Computed values

1. monoclinic Pt₂Li₃AgH₄ (space group C2, #5): LDA (remark: doubtful: the cell and its end members may not have kept one structure) mixing energy relative to PtAg₂H₂ and PtLi₂H₂ in the Immm structure 2.970 meV/atom